formula & space group & theory & mean spins with what they induce (Fe) [μB] \\
\hline
Mg2FeTa2O8 & C2/c & r²SCAN+U & 4 \\